Simulation summary

bare InP (110) substrate, surface In atom (bonded to 3 P, and to O of the adsorbate; 0.5 Å below the adsorbate-free surface's top heavy atom) beside intact adsorbed EtOH, coverage 0.68 per nm² by HSE06 ΔSCF on r²SCAN+rVV10 geometries (remark: its lab check passed, but had no case like this) => In 3d5/2 relative binding energy (substrate line set to zero) 0.11 eV
(111)-oriented bixbyite In₂O₃ with a bare surface, surface In atom (bonded to 5 O, and to Cl of the adsorbate; 1.0 Å below the adsorbate-free surface's top heavy atom; one of 2 alike) beside the adsorbed product of the step HfCl4 → HfCl3* + Cl*, coverage 0.56 per nm² by HSE06 ΔSCF on r²SCAN+rVV10 geometries (remark: its lab check passed, but had no case like this; the product may have lower forms) => In 3d5/2 relative binding energy (substrate line set to zero) 0.08 eV
a-InGaZnO₄ (6.9 OH/nm²), surface In atom (bonded to 5 O; 4.2 Å below the adsorbate-free surface's top heavy atom) beside reacted SiCl4 (split into Cl3Si (on O) and Cl (on Ga)), coverage 0.86 per nm² by PBEsol ΔSCF on r²SCAN+rVV10 geometries (remark: its lab check passed, but had no case like this; one small patch, and a learned potential made the glass; the surface is metastable, as it has a lower form; other products may be lower) => In 3d5/2 relative binding energy (substrate line set to zero) 0.18 eV
dried amorphous SiO₂ surface with strained, exposed Si and a free OH density of 1.4 nm⁻², In atom (in C2H6In; bonded to 2 C, and to O of the surface) of reacted InMe3 (split into C2H6In (on O) and CH3 (on Si)), coverage 0.69 per nm² by PBEsol ΔSCF on r²SCAN+rVV10 geometries (remark: not checked against measurements; one small patch, and a learned potential made the glass; the surface is metastable, as it has a lower form; other products may be lower) => ΔCEBE(In 3d5/2) relative to In bonded to 3 C in gas-phase InMe3 0.50 eV
clean Ru(0001) surface, In atom (in CH3In; bonded to C, and to 3 Ru of the surface) of reacted InMe3 (split into CH3In (on Ru) and 2 × CH3 (on Ru)), coverage 0.99 per nm² by PBEsol ΔSCF on r²SCAN+rVV10 geometries (remark: not checked against measurements; other products may be lower) => core-level In 3d5/2 binding-energy shift (relative to In bonded to 3 C in gaseous InMe3, after adding the adsorbate-free surface's work function) -1.59 eV
H/Si(100)-(2×1) (1 ML, one H per dimer atom), In atom (bonded to H and 3 Cl) of intact adsorbed InCl3, coverage 0.85 per nm² by PBEsol ΔSCF on r²SCAN+rVV10 geometries (remark: not checked against measurements; at best metastable, as a reacted form is lower; less sure, as electrons probably drifted into a level that the hole pulls down) => In 3d5/2 BE shift from In with 3 bonded Cl neighbors in InCl₃ vapor -2.82 eV
bare (0001) surface of α-Al₂O₃, In atom (in CH3In; bonded to C, and to 3 O of the surface) of reacted InMe3 (split into CH3In (on O) and 2 × CH3 (on Al)), coverage 0.73 per nm² by r²SCAN ΔSCF on r²SCAN+rVV10 geometries (remark: not checked against measurements; other products may be lower) => ΔCEBE(In 3d5/2) relative to In bonded to 3 C in gas-phase InMe3 -0.20 eV, initial-state part of the In 3d5/2 shift (relative to In bonded to 3 C in gaseous InMe3) 0.79 eV, final-state (screening) part of the In 3d5/2 shift (relative to In bonded to 3 C in gaseous InMe3) -0.99 eV
clean Cu(111) surface, In atom (bonded to 3 C, and to 3 Cu of the surface) of intact adsorbed InMe3, coverage 1.14 per nm² by PBEsol ΔSCF on r²SCAN+rVV10 geometries (remark: not checked against measurements; at best metastable, as a reacted form is lower) => core-level In 3d5/2 binding-energy shift (relative to In bonded to 3 C in gaseous InMe3, after adding the adsorbate-free surface's work function) -2.52 eV
(0001) surface of β-Si₃N₄ with NH₂ and NH coverages of 6.0 and 6.0 nm⁻², In atom (in C2H6In; bonded to 2 C, and to 2 N of the surface) of the adsorbed product of the step N-H* + InMe3 → N-InMe2* + CH4, coverage 0.67 per nm² by PBEsol ΔSCF on r²SCAN+rVV10 geometries (remark: not checked against measurements; the product may have lower forms) => ΔCEBE(In 3d5/2) relative to In bonded to 3 C in gas-phase InMe3 -2.82 eV
clean Mo(110) surface, In atom (bonded to 4 Mo of the surface) of reacted InCl3 (split into In (on Mo) and 3 × Cl (on Mo)), coverage 0.89 per nm² by r²SCAN ΔSCF on r²SCAN+rVV10 geometries (remark: not checked against measurements; other products may be lower) => indium 3d5/2 core-electron binding energy shift (ΔCEBE) from In bonded to 3 Cl in gaseous InCl₃, after addition of the work function of the surface without adsorbate -5.46 eV, initial-state In 3d5/2 CLS vs In bonded to 3 Cl in InCl₃(g), after adding Φ of the adsorbate-free surface -1.77 eV, core-hole relaxation component of the indium 3d5/2 binding energy shift relative to In bonded to 3 Cl in an isolated InCl₃ molecule, vacuum-aligned by adding the work function of the adsorbate-free slab -3.69 eV
gaseous tris(acetylacetonato)indium (In(acac)3), In atom (bonded to 6 O), isolated molecule by HSE06 ΔSCF on r²SCAN+rVV10 geometries (remark: its lab check passed, but lacked some of these elements) => ΔCEBE(In 3d5/2) relative to In bonded to 3 C in gas-phase InMe3 -0.64 eV
gaseous (bis(trimethylsilyl)amido)diethylindium (InEt2(hmds)), In atom (bonded to N and 2 C), isolated molecule by r²SCAN ΔSCF on r²SCAN+rVV10 geometries (remark: its lab check passed, but lacked some of these elements) => ΔCEBE(In 3d5/2) relative to In bonded to 3 C in gas-phase InMe3 -0.23 eV, initial-state part of the In 3d5/2 shift (relative to In bonded to 3 C in gaseous InMe3) 0.19 eV, final-state (screening) part of the In 3d5/2 shift (relative to In bonded to 3 C in gaseous InMe3) -0.42 eV